Simulation summary

| compound | space group | functional | remark | result |
|---|---|---|---|---|
| film of Ag(111) on B-type pentoxide-structured Ta2O5(110) | - | r2SCAN+rVV10 | this method failed a lab check: a work of adhesion's change between two substrates | work of separation 0.790 J m⁻²; metal–substrate work of adhesion Wa (not exceeding 2σ_metal) 0.791 J m⁻²; contact angle (CA) 111 degrees |
| ZnCdSe (43.75% Zn)/Cd0.25Mg0.75S0.875Se0.125 heterostructure grown on InP(001) | - | HSE06 + SOC | - | CBM of Cd0.25Mg0.75S0.875Se0.125 relative to Zn0.4375Cd0.5625Se 0.741 eV; VBM of Zn0.4375Cd0.5625Se relative to Cd0.25Mg0.75S0.875Se0.125 0.957 eV; theoretical band gap Eg of Zn0.4375Cd0.5625Se 1.68 eV; theoretical band gap Eg of Cd0.25Mg0.75S0.875Se0.125 3.38 eV |
| rhombohedral Al2O3(01-12) deposited on rhombohedral B(01-12) | - | r2SCAN+rVV10 | - | work of separation 2.80 J m⁻²; shortest film–substrate distance 1.48 Å; interface dipole barrier -1.94 eV |
| Zr3InC2 | P63/mmc | r2SCAN | - | ρ 6.86 g/cc; energy relative to the most stable decomposition products -14 meV per atom; atomization energy per atom 6.70 eV/atom; density of states at the Fermi level 0.25 per eV per atom |
| tetragonal MoSi2(001) deposited on wolframite InNbO4(010) | - | r2SCAN+rVV10 | this method failed a lab check: work of separation | work of separation 1.99 J m⁻² |
| tetragonal MnO2(110) deposited on tetragonal CuInS2(101) | - | r2SCAN+rVV10 | - | work of separation 1.32 J m⁻²; shortest film–substrate distance 2.16 Å; interface dipole barrier 1.70 eV |
| P-1 HfZrO4(001) [baddeleyite (001)] on Fm-3m HfO2(110) | - | r2SCAN+rVV10 with HSE06 band edges | - | VBM of HfZrO4 relative to HfO2 -0.177 eV; CBM of HfZrO4 relative to HfO2 -0.241 eV |
| tetragonal NbPd3(001) deposited on cubic TiN(100), lattice match 2 | - | r2SCAN+rVV10 | - | work of separation 2.70 J m⁻²; shortest film–substrate distance 2.13 Å; contact potential 1.94 eV |
| WC-type ZrTe(10-10)/tetragonal MgSiAs2(101) Schottky contact | - | r2SCAN+rVV10 with HSE06 band edges | this method failed a lab check: a barrier's change between two metals on one substrate | Schottky barrier Φn 1.22 eV; Schottky barrier Φp 0.540 eV |
| orthorhombic Bi2GeO5(100)/monoclinic Lu2WO6(100) stack | - | r2SCAN+rVV10 with HSE06 band edges | - | VBM of Bi2GeO5 relative to Lu2WO6 0.165 eV; CBM of Bi2GeO5 relative to Lu2WO6 -1.05 eV |
| P-4m2 AlGaAs2(100) [zincblende (110)] on P-3m1 BaMg2Bi2(10-11) | - | r2SCAN+rVV10 with HSE06 band edges | - | VBM of AlGaAs2 relative to BaMg2Bi2 -0.937 eV; CBM of AlGaAs2 relative to BaMg2Bi2 0.243 eV |
| GaGeO3 | P2_1/c | HSE06 | - | theoretical minimum direct band gap 3.87 eV; theoretical band gap in the presence of spin-orbit coupling 3.77 eV |